At the PBEsol on r2SCAN geometries level, the point defect Os<sub>Nb</sub> in cubic NbC (Fm-3m) (remark: not checked against measurements; the ideal crystal is unstable in this method) shows a solution energy (against bulk Os and bulk Nb) of 3.77 eV.
According to r2SCAN, a single interstitial Sb atom in a-Si<sub>3</sub>N<sub>4</sub> (total charge -1, E<sub>F</sub> halfway between the band edges, sample mean over cells with the metal at each cell's lowest-energy site) (remark: not checked against measurements; a learned potential made the glass; the guest binds to a flaw of the glass in some cells) has a solution energy (against bulk Sb) of 3.31 eV and a solution energy (against a free Sb atom) of 0.77 eV.